DFT results

With r2SCAN, we obtain for the (20-1) surface plane of Mn₄FeGa (C2/m) a surface energy γ of 1.8 J/m^2.